formula  symmetry  system  functional  volume [Å³ per atom]
strontium copper oxide (SrCuO2)  Cmcm  at a pressure of 10 GPa  DFT-PBEsol  12.8
Zr6AgSn intermetallic  Pm-3  -  PET-OMAD-S (machine-learned potential)  21.0